With PBEsol0, we obtain for ordered HgSe0.8Te0.2 (#119) a calculated minimum direct band gap of 0.424 eV.